Calculated properties

At the MACE-MPA-0 (machine-learned potential) level, tungsten rhenium oxide (WReO6) (No. 123) shows an energy difference ΔE with respect to the P4/mbm ordered configuration of 5.162 meV atom⁻¹.